First-principles data

Q: What does HSE06+D3(BJ) give for C12H16CdN2Te8 (space group C2/m) (remark: doubtful: it includes the strain energy of another functional's geometry)?
A: The formation enthalpy is 0.25 eV/atom.